| Crystal | Space group | Functional | Long-wavelength limit of the optical refractive index n∞ | Electronic contribution to the dielectric constant | 589 nm refractive index | Optical anisotropy Δn in the long-wavelength limit | Birefringence at a wavelength of 589 nm | Photon energy at which the direct absorption coefficient reaches 1 μm⁻¹ [eV] |
|---|---|---|---|---|---|---|---|---|
| FeIn2TeSe3 | P1 | r²SCAN+rVV10 shifted to the HSE06 gap | 2.63 | 6.93 | 2.94 | 0.065 | 0.170 | 2.00 |
| MoO₃Cl | P1 | r²SCAN+rVV10 shifted to the HSE06 gap | 2.10 | 4.40 | 2.21 | 0.279 | 0.377 | 2.87 |